Calculated properties

When Hf$_2$TiVN [#123] (with the lattice vectors of Hf$_2$TiTaN) is calculated with MS-PBEl, the net moment is 0.00 μB/atom.
When Na$_6$OSe$_2$ [#164] (with the lattice vectors of Na$_6$OTe$_2$) is calculated with DSH, the theoretical band gap is 2.92 eV.
When CsTlBr$_2$ [#166] is calculated with DFT-PBEsol, the bulk modulus is 16 GPa.
When GaGeAs [#166] is calculated with DFT-PBEsol (remark: doubtful: the gap is so narrow that the bands may be crossed or inverted), the theoretical band gap is 0.05 eV.